cubic LuPaTc2 in #225 by r²SCAN -> ρ_calc 12.97 g/cc, energy relative to the most stable decomposition products 35 meV/atom, atomization energy per atom 6.07 eV/atom, density of states at the Fermi level 0.68 per eV per atom